Calculated properties

Formula & Symmetry & Case & Theory & Remark & Result \\
\hline
a-In–Ga–Zn–O with cation ratio In:Ga:Zn = 3:2:1 & - & O atom (bonded to 3 In and 1 Ga at 1.91 to 2.29 Å), defect-free, melt-quenched sample 7 & LAK on r2SCAN geometries & such values missed their lab check; a learned potential made the glass & C_Q(¹⁷O) 2.89 MHz \\
the reaction Ni(dmap)2* → Ni(CH3N(CH3)CHCH(CH3)O)(dmap)* + H* on Ni/Si-terminated NiSi(111) precovered with 3.9 CH3 per nm² & - & 1.54 nm² cell, dmap: 1-dimethylamino-2-propoxide & optB88-vdW//rev-vdW-DF2 & the same calculation in rev-vdW-DF2 missed its lab check on clean surfaces' barriers; a bond is so stretched that an adsorbate may be little more than its pieces; the layer rearranges into a higher form than its reference, and a lower one may exist & activation energy from the adsorbed reactant 2.16 eV \\
AlIn$_{3}$As$_{4}$ & P-43m & K$_{Al}$, ordered phase of the alloy & DD-RSH-CAM & - & K–As nearest-neighbour bond length for charge +1 3.11 Å; K off-site displacement, q = +1 1.19 Å; K–As nearest-neighbour bond length for charge 0 2.99 Å; K off-site displacement, q = 0 1.05 Å; K–As nearest-neighbour bond length for charge -1 2.90 Å; K off-site displacement, q = -1 0.93 Å \\
H/4H-SiC(000-1) at a coverage of one H on every surface C site & - & etch step (*Si)3CH + HCl(g) → (*Si)3CCl + H2(g) (HCl replacing H), lateral cell size: 0.98 nm² & r2SCAN+rVV10 & on the hexagonally stacked one of this polytype's two terraces & computed pre-reaction bandgap of the thin slab with surface states 2.93 eV; computed thin-slab energy gap at the reaction saddle point, taking surface states into account 0.50 eV; computed E$_{LUMO}$ − E$_{HOMO}$ of the reacted thin slab (surface states counted, any gas product removed) 2.86 eV \\
the aqueous cleavage of the Si-Ge bond of Si(OH)-Ge at a corner of a ten-atom cage cut from silicon and capped with H, as on a (111) face, with Si elsewhere (a cluster model of SiGe) by HF & - & 3 further explicit waters, etchant at 1 mol/L, associative path & ωB97M-V/SMD//B3LYP-D4 & this method missed its lab check & electronic energy change on forming the reactant complex from the isolated reactants -34.3 kJ/mol; E$_{elec}$ rel. to isolated reactants (TS1, Si-F formation, 2 × H transfer) 1.8 kJ/mol; relative electronic energy of the first intermediate (adduct, separated reactants = 0) -10.7 kJ/mol; electronic energy ΔE of intermediate 2 (after bond scission, with a new group bound to the centre) referenced to the free reactants -0.1 kJ/mol; electronic energy ΔE of the third TS (transfer of H) measured from the isolated reactants 8.4 kJ/mol; E$_{elec}$(PC) rel. to isolated reactants -106.9 kJ/mol \\
(101) α-cristobalite SiO$_{2}$ bearing 4.9 NH$_{2}$ groups per nm² & - & etch step (*O)3Si(NH2) + H2O(g) → (*O)3Si(OH) + NH3(g) (H2O replacing NH2), lateral cell size: 1.63 nm² & HSE06-D3(BJ)//r2SCAN+rVV10 & not checked against measurements; the surface is metastable, as it has a lower form & reactant adsorption energy (negative if bound) -0.53 eV; E$_{rxn}$ (non-interacting products minus non-interacting reactants) -0.31 eV; overall reaction energy at the best site identified (reactants and products both separated) -0.51 eV; relative energy of the adsorbed product state (separated reactants = 0) -0.58 eV \\
non-polar Pbcn phase of HfO$_{2}$ with 3.12% of the cations replaced by Be and 1.56% of the O sites vacant for charge compensation & - & lattice-matched to the polar phase's (001) plane under -2% biaxial strain, own minimum-energy orientation, cation disorder from a single Hf$_{31}$BeO$_{63}$ SQS & PBEsol & not checked against measurements & minimum pseudocubic lattice parameter 4.932 Å; length of the middle pseudocubic axis 5.125 Å; maximum pseudocubic lattice parameter 5.704 Å \\
SiO$_{2}$ (amorphous) on Ga$_{2}$O$_{3}$(-201) (β phase) & - & Si atom (bonded to 3 O at 1.60 to 1.64 Å and 1 Si at 2.28 Å; 2.6 Å from the defect's centre; 2.5 Å into the amorphous SiO2 from the interface) at an O vacancy (charge 0; 1.3 Å into the amorphous SiO2 from the interface) in a stack & PBEsol ΔSCF on HSE06 geometries & atoms' shifts narrowly missed their lab check; one small model of the interface; the frozen core made Si's shifts 12% too large in test molecules & E$_{B}$ − ⟨E$_{B}$⟩ for Si 2p (average taken inside the amorphous SiO$_{2}$ without the defect) -1.86 eV; Si 2p core-level shift in the initial-state approximation, relative to the average for atoms inside the amorphous SiO$_{2}$ in the absence of the defect -1.31 eV; core-hole screening part of the silicon 2p XPS peak shift from the mean position inside the defect-free amorphous SiO$_{2}$ layer -0.55 eV \\
GaAs (gallium(III) arsenide) & - & Ir$_{i}$, charge +2, spin 1/2, about Cs symmetry, nucleus: As with 1 Ir at 2.44 Å and 3 Ga at 2.48 Å, 2.44 Å from the atom with the most spin & DD-PBE0 on HSE06 geometries & - & C$_{Q}$(⁷⁵As) 17.9 MHz; Voronoi atomic spin population ρ 0.127 electrons \\
SnF$_{4}$(001) & - & top Sn atom (originally bonded to 6 F) carrying 3 OCH3 (the surface has 3 F fewer), in-plane supercell area: 1.65 nm2 & r2SCAN+rVV10 & - & Sn Bader charge 2.69 e; sum of the Bader charges of the ligands -1.72 e; outward shift of the Sn atom 0.38 Å; shortest Sn–surface bond length 2.12 Å; number of bonds still linking the Sn atom to the surface 2 \\
hexagonal lanthanum(III) oxide & - & Sc$_{La}$, charge -1, spin 1/2, about Cs symmetry, nucleus: La with 7 O at 2.33 to 2.77 Å, 6.73 Å from the atom with the most spin, mean of 2 alike & HSE06 & hardly checked against measurements for such a metal; the cell is far too small for this state; the orbital term is left out, and may be large; the isotropic part lacks core polarization & smallest-magnitude principal value of the ¹³⁹La hyperfine tensor 13.3 MHz; intermediate-magnitude principal value of the ¹³⁹La hyperfine tensor 13.8 MHz; principal ¹³⁹La hyperfine coupling of largest magnitude 14.2 MHz \\
MoCl5 adsorbed on bare Ni(111) & - & coverage 1.20 per nm², intact & rev-vdW-DF2 & the same calculation in r2SCAN+rVV10 missed its lab check & adsorption energy, defined as E(adsorbate/surface) − E(surface) − E(free adsorbate) -3.92 eV \\
a-In–Ga–Zn–O with cation ratio In:Ga:Zn = 5:1:6 & - & In atom (bonded to 6 O; to 7 O without the defect; 3.96 Å from the defect) at an O vacancy with one H 2.7 Å away (charge -1; as H on metal; the missing O was bonded to 1 In and 3 Zn; the metals nearest to the vacant site are Zn at 1.6 Å, Zn at 1.8 Å, In at 2.0 Å, Zn at 2.2 Å and Zn at 3.1 Å) & r2SCAN & such values missed their lab check, which had only other elements; a learned potential made the glass; it may ionize in a larger cell; metals trap two of the electrons, and in HSE06 such forms are almost never as stable as charge +1 & ¹¹⁵In NQCC (C_Q) 211 MHz; quadrupolar asymmetry parameter η$_{Q}$ 0.15 \\
the reaction Co(tmeda)Cl2* → CoCl2* + tmeda* on Si-terminated CoSi2(111) precovered with 6.1 I per nm² & - & 1.49 nm² cell, tmeda: tetramethylethylenediamine & RPBE//rev-vdW-DF2 & the layer rearranges into a higher form than its reference, and a lower one may exist; the search may have missed a lower arrangement of the layer; getting through the layer probably has a higher barrier & E$_{TS}$ relative to the gas-phase reactant 2.57 eV \\
near-interfacial F_i defect in an a-HfO$_{2}$/a-InGa$_{3}$Zn$_{2}$O$_{8}$ stack & - & 5.4 Å from interface 1 in a-InGa$_{3}$Zn$_{2}$O$_{8}$, bonded to 1 Ga for q = +1 and to 2 Zn for q = -1 & HSE06 & one site in one model; a metastable level; the glass itself may hold the carrier; includes a wider rearrangement of the stack; involves a charge at which the stack's own anions bond to each other; the defect moves or rebonds away from this site; this method missed its lab check; includes rebonding & ΔQ (+1/0) 20.4 amu^½ Å \\
reaction Rh(acac)(cod)* → Rh(cod)* + acac* on Rh(111) precovered with 5.7 NH per nm² & - & 1.57 nm² cell, acac: acetylacetonate, cod: 1,5-cyclooctadiene & r2SCAN+rVV10//rev-vdW-DF2 & the same calculation in rev-vdW-DF2 missed its lab check on clean surfaces' barriers; any barrier to entering the layer is left out; the slab's lower magnetic state isn't used & E$_{TS}$ relative to the gas-phase reactant -0.87 eV \\